First-principles data

compound, space group, system, theory, remark, result, measured
Mn-In compound Mn3In, P-6m2, -, PBE, doubtful, density of states within about 0.4 eV of the Fermi level 1.220 states/eV per atom; spin polarisation near the Fermi level 1.17 %; largest spin moment on one atom 2.529 μB, -
CdSe2Te2Zn3, Cmm2, -, r²SCAN, -, mean electron mass 0.11 m_e, -
TiPtSe4 (titanium platinum selenide), P-3m1, "Sc_Ti, 1 of 4 replaced", PBE+D3(BJ), -, lattice constant a 3.676 Å; lattice constant c 10.72 Å; mean distance from the doped site to its 6 nearest neighbours 2.661 Å; change in volume per atom 1.101 %, -
BaSrHf2O6 (barium strontium hafnium oxide), Amm2, -, PBEsol, doubtful, energy of formation -3.41 eV/atom, -
(110)-oriented chalcopyrite CuInS2 surface, -, film thickness 5.8 Å, r²SCAN, -, electron affinity 4.11 eV, "CuInS2 (chalcopyrite, I-42d): electron affinity = 4.04 eV"
ordered Mg0.75Zn0.25O, P4/mmm, -, PBE, -, energy of formation -2.37 eV/atom, -
PbCdTe2 (lead cadmium telluride), R-3m, -, LDA, -, lowest optical phonon at the zone centre (negative if imaginary) 59.89 cm⁻¹, -
InGa3AlAs5 (indium gallium aluminum arsenide), Cm, -, PBE, -, shortest distance between two atoms 2.480 Å, -
(001)-oriented rock-salt ScSe surface, Fm-3m, film thickness 10.9 Å, PBE, -, density of states within about 0.2 eV of the Fermi level 0.650 states/eV per atom, -
(100)-oriented ordered PbSe0.6Te0.4 surface, C2/m, film thickness 6.5 Å, revPBE, -, ionization energy 4.22 eV, -
B3N2P, P3m1, "C_N (site 2 of 2), 1 of 8 replaced", r²SCAN, doubtful, substitution energy 1.01 eV, -
VSe2, P-3m1, "sheet, 1 layer", PBE+D3(BJ), not the ground state, density of states within about 0.2 eV of the Fermi level 0.542 states/eV per atom; spin polarisation near the Fermi level -15.24 %; largest spin moment on one atom 0.572 μB, -
GaAl2As3, I-4m2, "(100) surface, 10.0 Å film", PBEsol, -, electron affinity 4.53 eV, -
Mo3S6Se2Ta, P3m1, -, vdW-DF, -, density of states within about 0.4 eV of the Fermi level 0.179 states/eV per atom, -
WSeS, P-6m2, "Cl substituting for Se (site 1 of 2), 8.33% Cl", PBE+D3(BJ), -, lattice constant a 3.203 Å; lattice constant c 24.91 Å; mean distance from the doped site to its 3 nearest neighbours 2.508 Å; change in volume per atom -0.692 %, -
LiO6SbSn2, R3, "In_Sn (site 1 of 2), 1 of 6 replaced", PET-OMat-S (machine-learned potential), -, substitution energy 0.12 eV, -
CHf2N3Zr2, P-6m2, "neutral Vac_N (next to 6 Hf), 32-atom supercell, elemental reference states", r²SCAN, doubtful: it includes the strain energy of another functional's geometry, defect formation energy 4.74 eV, -
BrPTi2, P-6m2, -, SevenNet-l3i5 (machine-learned potential), doubtful: it relaxed to a cell whose proportions differ from the given one's by over 8%, elastic constant C44 115.0 GPa; Poisson's ratio (Hill average) 0.211; longitudinal speed of sound in a polycrystal 6.373 km/s; transverse speed of sound in a polycrystal 3.856 km/s; elastic Debye temperature 499.2 K, -
PtNiSi2 (platinum nickel silicide), P4mm, "Au_Pt, with 12.5% gold", PBEsol, -, lattice constant a 3.276 Å; lattice constant c 4.858 Å; mean distance from the doped site to its 6 nearest neighbours 2.542 Å; change in volume per atom 0.839 %, -
PtF4 (platinum fluoride), Fdd2, "(010)-oriented surface, film thickness 9.6 Å", WC, -, work function 8.19 eV, -
W2S3Se, Cm, "sheet, 3 layers", r2SCAN+rVV10, doubtful, electron affinity 4.93 eV, -
SnGe2 (tin germanide), P-3m1, "(11-20)-oriented surface, slab thickness 6.4 Å, H-passivated", PBE, -, calculated smallest direct gap 1.163 eV, -
Ta-W-Mo compound TaWMo2, Fm-3m, "Hf_Mo, 1 of 16 replaced", PBEsol, -, lattice constant a 6.353 Å; mean distance from the doped site to its 8 nearest neighbours 2.799 Å; change in volume per atom 0.785 %, -
PtS3Se3Sn2, Cm, "2D sheet, number of layers: 2", r2SCAN+rVV10, -, calculated smallest direct gap 1.405 eV, -
AlBNP, Pmc2_1, -, PBEsol, -, mean distance from P to its 2 nearest neighbours 2.027 Å, -
In2BiTe3 (indium bismuth telluride), P-3m1, "(10-10)-oriented surface, film thickness 3.8 Å", PBEsol, -, mean distance to the nearest neighbour 2.839 Å; distance between the film's outermost nuclei 3.657 Å; shortest distance between two atoms 2.751 Å, -
CsCl-type RbI, Pm-3m, "(110) surface, 9.2 Å film", PBEsol, -, mean distance to the nearest neighbour 3.735 Å; distance between the film's outermost nuclei 6.182 Å; shortest distance between two atoms 3.699 Å, -
AgRhO2, P63/mmc, -, PBEsol, -, volume 12.6 Å³/atom, -
ReGe2 (rhenium germanide), C2/m, "(100)-oriented surface, film thickness 12.0 Å", SevenNet-0 (machine-learned potential), -, surface energy 1.19 J/m2, -
ScN (scandium nitride), -, "slab cut parallel to the (001) plane, about 11 Å thick, with indium in place of the outermost scandium", HSE06, -, calculated band gap 1.10 eV, -
Ta2ZrPtSe8 (tantalum zirconium platinum selenide), C2, -, SevenNet-0 (machine-learned potential), doubtful: it includes the strain energy of another functional's geometry, energy of formation -0.79 eV/atom, -
(110)-oriented rock-salt InN surface, -, film thickness 8.3 Å, PBE, -, surface energy 1.45 J/m2, -